Calculated properties

With r2SCAN meta-GGA, we obtain for Cu interstitial at the Se-core 30° Shockley partial dislocation in cubic ZnSe (F-43m, no. 216) (Burgers vector 1/6⟨112⟩, line along ⟨110⟩, glide plane (111), lowest core structure found, one defect per 16.0 Å of line) a distance from Cu to its nearest atom (in the bulk, charge +1) of 2.49 Å and a Löwdin charge of Cu (in the bulk, charge +1) of 0.60 e.
Calculations on an In atom (with a share of the trapped electrons; neighbours O at 2.20, 2.23, 2.25 and 2.28 Å; nearest metal Zn at 2.56 Å; 2.7 Å from the defect) at interstitial H (charge -1; as a hydroxyl; nearest metals Zn at 2.5 Å, Zn at 2.7 Å, In at 2.7 Å, In at 3.0 Å and In at 3.0 Å) in amorphous indium-zinc oxide (2:1 In:Zn) with HSE06 on r²SCAN geometries (remark: such values missed their lab check, which had only other elements; a learned potential made the glass; the structure isn't a minimum in HSE06; it may ionize in a larger cell; metals trap two of the electrons, and in HSE06 such forms are almost never as stable as charge +1; includes a lasting rearrangement of the glass) yield a quadrupole coupling C_Q of ¹¹⁵In of -338 MHz and a field-gradient asymmetry η of 0.30.
With HSE06 ΔSCF on r²SCAN geometries, we obtain for an aluminum substitutional on silicon paired with a titanium substitutional on silicon in 4H-SiC (4H polytype, charge -1, on the Si site with 4 C at 1.89 to 1.90 Å and the Si site with 4 C at 1.88 to 1.89 Å, atom: C with 2 Si at 1.84 Å, 1 Ti at 1.97 Å and 1 Al at 1.98 Å, 2.0 Å from the defect) (remark: such values missed their lab check) a core-level C 1s binding-energy shift (relative to the same site in the perfect crystal) of -1.37 eV and a core-level C 1s binding-energy shift (relative to the mean over C's sites in the perfect crystal) of -1.35 eV.
With rev-vdW-DF2, we obtain for the band of the antisymmetric stretch of H bonded to Mo and Si (mixed with the symmetric stretch of H bonded to Mo and Si; one mode per cell) at the reacting site before the step SiH2* → SiH* + H* (earlier: SiH4 dissociates at its bond to H, then the fragment gives H to the face) on bare Mo(110) (1.1 nm² cell) (remark: not checked against measurements) an infrared intensity (per cell, field normal to the surface) of 0.9 km/mol.